r2SCAN run on Tl₂TiCl₂F₄ (No. 12) finished: ΔE(VB1–VB2) = 0.32 eV
r2SCAN run on CaLaAlO4 (I4mm) finished: ΔE(VB1–VB2) = 0.38 eV
r²SCAN+rVV10 run on KAcSeS (No. 160) finished: ΔE(VB1–VB2) = 0.00 eV
r2SCAN run on La₂BiH₂I (No. 164) finished: ΔE(VB1–VB2) = 0.00 eV
r²SCAN+rVV10 run on RbAgPS₃ (No. 12) finished: ΔE(VB1–VB2) = 0.08 eV
r²SCAN+rVV10 run on AgBiSnSe₃ (No. 11) finished: ΔE(VB1–VB2) = 0.25 eV
r2SCAN run on KPrP₄O₁₂ (No. 4) finished: ΔE(VB1–VB2) = 0.00 eV
r²SCAN+rVV10 run on RbMgRhCl₆ (No. 149) finished: ΔE(VB1–VB2) = 0.00 eV
r²SCAN+rVV10 run on Cs₆ZnS₄ (No. 186) finished: ΔE(VB1–VB2) = 0.04 eV
r²SCAN+rVV10 run on Pm₃TmS₆ (No. 148) finished: ΔE(VB1–VB2) = 0.00 eV
r²SCAN+rVV10 run on C4H8F4MoN2O4Zn (P3121) finished: ΔE(VB1–VB2) = 0.00 eV
r2SCAN run on NaCuHfS3 (Cmcm) finished: ΔE(VB1–VB2) = 0.24 eV
r²SCAN+rVV10 run on KSrPrBr₆ (No. 163) finished: ΔE(VB1–VB2) = 0.01 eV
r2SCAN run on PbAl₂(SeO₃)₄ (No. 1) finished: ΔE(VB1–VB2) = 0.12 eV
r²SCAN+rVV10 run on C7H16B9N (Cc) finished: ΔE(VB1–VB2) = 0.00 eV
r²SCAN+rVV10 run on C₁₆H₁₆N₄O (No. 2) finished: ΔE(VB1–VB2) = 0.21 eV
r²SCAN+rVV10 run on NaCu₂TaSe₄ (No. 111) finished: ΔE(VB1–VB2) = 0.27 eV
r²SCAN+rVV10 run on Hg3ZrO2F6 (P-3m1) finished: ΔE(VB1–VB2) = 0.29 eV
r2SCAN run on Th(HSO₄)₂(SO₄) (No. 2) finished: ΔE(VB1–VB2) = 0.00 eV
r2SCAN run on Na₃LiTi₂O₆ (No. 12) finished: ΔE(VB1–VB2) = 0.00 eV
r²SCAN+rVV10 run on BiSbTe₂S (No. 160) finished: ΔE(VB1–VB2) = 0.87 eV
r²SCAN+rVV10 run on KSO2Br (Pmmn) finished: ΔE(VB1–VB2) = 0.00 eV
r2SCAN run on dysprosium(III) selenide (No. 62) finished: ΔE(VB1–VB2) = 0.23 eV
r2SCAN run on Hg3(AsO4)Br (P213) finished: ΔE(VB1–VB2) = 0.00 eV